1. Al1 B3 N4, atomically thin sheet: PBE+D3 (remark: doubtful: the cell and its end members may not have kept one structure) energy of mixing from BN and AlN as such sheets 261.7 meV/atom